formula & system & functional & remark & sum of the net atomic Bader charges over the adsorbate [e] & adsorption-induced work function change [eV] \\
\hline
Hf(NEt2)4 adsorbed on Ru(0001), with a full layer of H in fcc hollows & molecularly adsorbed at 0.63 per nm² & r2SCAN+rVV10 & at best metastable, as a reacted form is lower in r2SCAN+rVV10 & 0.15 & -0.71 \\